Simulation summary

CH2CO adsorbed on Rh(111)
functional: rev-vdW-DF2
ZPE change on adsorption: 0.07 eV
net atoms-in-molecules (AIM) charge of the adsorbate: -0.43 e
adsorbate-induced work function change, one adsorbate per 1.01 nm²: -0.14 eV
ω_max of the adsorbate (harmonic): 3058 cm-1